DFT results

* BaCoPuSe3 in Cmcm: r2SCAN+rVV10 modulus of the Co atomic spin moment with SO coupling 1.90 Bohr magnetons, modulus of the Pu atomic spin moment with SO coupling 4.64 Bohr magnetons, total ms (with SOC) 2.86 μB per formula unit